Formula; Symmetry; System; Functional; Remark; Computed energy gap [eV]; experiment
ordered Si0.5Sn0.5; P-6m2, hexagonal; pressure: 3 GPa; DFT-HSE06; -; 0.78; -
Ti2CuGe; P4/mmm, tetragonal; fixed Ti2CuSn cell; DFT-HSE06; -; 0.00; -
GaAlNP; R3m; -; WC; -; 0.00; -
CsSiS3; P-1; -1.5% uniaxial strain along [100]; DFT-HSE06; -; 3.35; -
MgYAu2; P63/mmc; -; v2-sregTM; -; 0.00; -
ReO3; P4/mmm; -; DFT-HSE06; -; 0.00; ReO3 (phase not stated): band gap 0 eV (metallic, no gap)
rock-salt MgSe; Fm-3m, cubic; -; DFT-HSE06; -; 2.66; MgSe (zinc blende, F-43m): band gap 4.05 eV (300 K)
CoNi2Al3; P-3m1, trigonal; -; DFT-HSE06; -; 0.00; -
La2Y3LiS8; P1, triclinic; -; DFT-HSE06; -; 2.80; -
L12 PtCu3; -; uniaxially strained by +1% along [110]; DFT-r2SCAN; -; 0.00; unstrained PtCu3 (ordered L1_2, Pm-3m): band gap 0 eV (metallic, no gap)
ZrAu2Al; P63/mmc, hexagonal; -; DFT-r2SCAN; -; 0.00; -
ordered MoS0.5Se1.5; C2/m, monoclinic; -; DFT-HSE06; -; 0.00; -
Sr2Fe2OS2Br2; I4/mmm; -; DFT-HSE06; doubtful; 0.52; -
Si2Ge3; R3m; -; DFT-HSE06; -; 1.03; Si0.4Ge0.6 (alloy, amorphous): optical gap 1.53 eV (film, hydrogenated (about 10 at.% H), E04 gap (absorption 10^4 cm-1), photothermal deflection spectroscopy)
TaIr2B4; Immm, orthorhombic; fixed TaCo2B4 cell; DFT-HSE06; -; 0.00; -
LiNbO2; P63/mmc; -3% uniaxial strain along [11-20], other dimensions held; evGW@r²SCAN; -; 2.63; -
zinc-blende BeS; F-43m; -; DSH; -; 4.64; band gap 5.5 eV
ordered Sn0.4Si0.6; R3m, rhombohedral; -; DFT-HSE06; -; 0.33; -
WS2; P63mc, hexagonal; -; DFT-HSE06; -; 0.00; WS2 (phase not stated): band gap 1.4 eV (bulk)
HfSn3S8; P-3m1; -; GW (G0W0 from r²SCAN); -; 1.72; -
ScGeO; P4/nmm, tetragonal; -; DFT-HSE06; -; 0.00; -
TiZr2S3Se3; P3m1; -; HSE06+D3(BJ); -; 0.98; -
InGaAl2N4; P-42m; at 5 GPa; SOGGA11-X; -; 5.25; -
KAu2PSe4; I222, orthorhombic; pressure: 1.5 GPa; SOGGA; doubtful: the gap is so narrow that the bands may be crossed or inverted; 0.03; -